First-principles data

We ran DFT (PBE) on the LaY(10-10) surface (space group #166) (5.3 Å thick film) and found that its electronic density of states near the Fermi level (within about 0.2 eV) is 2.152 states/eV per atom.
When the HfN(10-10) surface (space group #194) (8.2 Å thick film) is calculated with r2SCAN meta-GGA, the electronic density of states near the Fermi level (within about 0.2 eV) is 0.328 states/eV per atom.
When ordered Hf0.5Zr0.5N (space group #187) is calculated with r2SCAN meta-GGA, the electronic density of states near the Fermi level (within about 0.2 eV) is 0.260 states/eV per atom.
When Ru2CoNi (space group #47) is calculated with DFT (PBEsol), the electronic density of states near the Fermi level (within about 0.2 eV) is 1.249 states/eV per atom, the mean carrier speed at the Fermi energy is 3.588 10⁵ m/s, the spin polarization P close to the Fermi level is -5.36 %, the GH is 151.5 GPa, the VRH-averaged elastic modulus E is 387.5 GPa and the highest spin magnetic moment among all atomic sites is 0.898 μB.
We ran LDA (VWN) on the (001) surface of rock-salt TiN (space group Fm-3m) (6.4 Å film) and found that its electronic density of states near the Fermi level (within about 0.2 eV) is 0.418 states/eV per atom.
When a slab cut parallel to the (001) plane of Mg2Zn (film thickness ca. 10 Å, {0001} surface in the underlying hexagonal setting) is calculated with DFT (PBEsol), the electronic density of states near the Fermi level (within about 0.2 eV) is 0.345 states/eV per atom.
We ran DFT (PBEsol) on the B27 TiSi(001) surface (10.0 Å thick film) and found that its electronic density of states near the Fermi level (within about 0.2 eV) is 0.866 states/eV per atom.
When the HfZrNbN3(11-20) surface (space group #156) (7.9 Å thick film) is calculated with r2SCAN meta-GGA, the electronic density of states near the Fermi level (within about 0.2 eV) is 0.457 states/eV per atom.